Calculated properties

Compound & Space group & Method & Density of electronic states g(E) within roughly 0.2 eV on either side of the Fermi level [states/eV per atom] & Average Fermi velocity [10⁵ m/s] \\
\hline
hexagonal ZrNbN$_{2}$ & P$\bar{6}$m2 & DFT-PBEsol & 0.380 & 4.331 \\